Calculations on AgInSn(010) surface [Amm2] (film thickness 8.7 Å) with PBE (remark: doubtful) yield a density of states within about 0.2 eV of the Fermi level of 0.334 states/eV per atom.

With PBE, we obtain for AuTl2(101) surface [I4/mcm] (film thickness 8.9 Å) a density of states within about 0.2 eV of the Fermi level of 0.401 states/eV per atom.

With r2SCAN, we obtain for Ni2GeSi [Pmc21] a density of states within about 0.2 eV of the Fermi level of 0.287 states/eV per atom.

With PBE, we obtain for SrZrAl2Ge2(010) surface [Imm2] (film thickness 6.4 Å) a density of states within about 0.2 eV of the Fermi level of 0.717 states/eV per atom.

With r2SCAN, we obtain for rhombohedral bismuth(0001) surface (film thickness 15.5 Å) a density of states within about 0.2 eV of the Fermi level of 0.096 states/eV per atom.

With PBE, we obtain for ordered MoGe0.5Si1.5 [Amm2] (remark: doubtful) a density of states within about 0.2 eV of the Fermi level of 0.095 states/eV per atom.

With PBE, we obtain for ordered In0.5Ga0.5P0.5Sb0.5 [R3m] a density of states within about 0.2 eV of the Fermi level of 0.160 states/eV per atom and a mean Fermi velocity of 3.631 10⁵ m/s.

With r2SCAN, we obtain for ordered Ga0.5Al0.5Sb [Cm] a density of states within about 0.2 eV of the Fermi level of 0.378 states/eV per atom and a mean Fermi velocity of 9.488 10⁵ m/s.